First-principles data

PET-OMAD-S (machine-learned potential) predicts that ordered TiSi0.875Ge0.125 (#10) (remark: doubtful) has a K_0 of 131 GPa.
LAK gives cubic perovskite magnesium metastannate a K_0 of 174 GPa.